First-principles data

Task: estimate the r²SCAN result for C1 Fe1 Zr3 (Cmcm, no. 63).
Answer: volumetric mass density 6.58 g/cc, decomposition energy ΔEd (compound minus competing phases) 115 meV atom⁻¹, cohesive energy 6.26 eV per atom and N(EF) 0.67 per eV per atom

Q: What does r²SCAN+rVV10 give for InSn3Sb (Imma)?
A: The volumetric mass density is 7.24 g/cc, the decomposition energy ΔEd (compound minus competing phases) is 117 meV atom⁻¹, the cohesive energy is 3.13 eV per atom and the N(EF) is 0.45 per eV per atom.